Computed values

compound & space group & theory & result \\
\hline
MgRh$_{4}$Zn$_{2}$Al & P4/mmm & DFT-r2SCAN & lowest plasmon frequency 17.03 eV \\
Hf4GaSi3 & Pmm2 & DFT-r2SCAN & lowest plasmon frequency 18.02 eV; hyperbolic window width 0.00 eV \\
SrPt3P & P4/nmm & DFT-r2SCAN & lowest plasmon frequency 13.03 eV; hyperbolic window width 0.00 eV \\
ScMn2Si2 & I4/mmm & DFT-r2SCAN & lowest plasmon frequency 17.31 eV; hyperbolic window width 0.00 eV \\
Au & R$\bar{3}$m & DFT-r2SCAN & lowest plasmon frequency 21.88 eV; hyperbolic window width 0.00 eV \\
Sc4Ag3In & R-3m & DFT-r2SCAN & lowest plasmon frequency 11.51 eV; hyperbolic window width 0.00 eV \\
Y$_{2}$ScMgN & P4/mmm & DFT-r2SCAN & lowest plasmon frequency 7.47 eV \\
Hf6Pt7Al16 & Fm-3m & DFT-r2SCAN & lowest plasmon frequency 17.84 eV \\